DFT results

compound	symmetry	system	functional	remark	max. PE over trajectory frames (perfect lattice taken as zero) [eV]
SiC	F-43m	recoiling C atom, bonded to 4 Si, 184-atom cell at 0 K, kicked about 3° off [111], 68° from pointing at a bonded neighbour, on a line that passes 1.6 Å from the Si atom 3.2 Å ahead, one trajectory after a recoil of 20.6 eV	r2SCAN	not checked against measurements	17.49